| Formula | Space group | System | Theory | Remark | Result |
|---|---|---|---|---|---|
| silicon (Si) | - | B_{Si}-Mn_{i} complex, total magnetic moment 5 μB for q = +1 and 4 μB for q = 0 | HSE06 hybrid DFT | such barriers missed their lab check, and real ones can be far lower | Marcus barrier for electron capture in charge state +1 0.25 eV; classical hole trapping barrier from configuration-coordinate potential energy curves, defect charge 0 before capture 1.28 eV; Marcus barrier for hole capture in charge state 0 1.52 eV |
| aluminum nitride (AlN) | - | Tc_{Al}, total magnetic moment 1 μB for q = +1 and 0 μB for q = 0 | HISS | such barriers missed their lab check, and real ones can be far lower | Marcus barrier for electron capture in charge state +1 2.40 eV; Marcus barrier for hole capture in charge state 0 2.04 eV |
| C | Fd-3m | O on C's site, net spin 1 μB at charge +1 and 0 μB at charge 0 | HISS | the spin is unsure; may be a broken-symmetry spin state; other motions may carry the capture; the carrier changes its orbital on the way; such barriers missed their lab check, and real ones can be far lower | Marcus barrier for hole capture in charge state 0 0.34 eV |
| rutile titanium dioxide | - | Co_{Ti}, net magnetization 1 μB (q = 0), 2 μB (q = -1), metastable geometry for q = -1 | HSE06 hybrid DFT | the same atoms are lower as another defect; a lower electronic state was found; depends on the cell's size; such barriers missed their lab check, and real ones can be far lower | Marcus barrier for electron capture in charge state 0 0.59 eV |